| Compound | Space group | Case | Theory | Remark | Result |
|---|---|---|---|---|---|
| monoclinic hafnia | P2$_{1}$/c, No. 14 | v$_\text{Hf}$–H$_\text{i}$ center | r2SCAN meta-GGA | the host may rearrange around v_Hf–H_i(+1); the host may rearrange around v_Hf(0) | binding energy (positive if they attract) (v_Hf(0) + H_i(+1) → v_Hf–H_i(+1)) 0.83 eV |
| monoclinic HZO | Pc, No. 7 | La$_\text{Hf}$–Ta$_\text{Hf}$ center, chemically ordered alloy | HSE06 hybrid DFT | the host may rearrange around La_Hf–Ta_Hf(+2); the host may rearrange around La_Hf(+2) | binding energy (positive if they attract) (Fermi level at the host's own trapped hole's level) -0.09 eV |
| monoclinic ZrO2 | P21/c | F on O's site next to a vacancy of Zr | PBE0 | F_O–v_Zr can rearrange into a lower defect; v_Zr can rearrange into a lower defect | binding energy (positive if they attract) (F_O(+1) + v_Zr(-4) → F_O–v_Zr(-3)) 1.61 eV |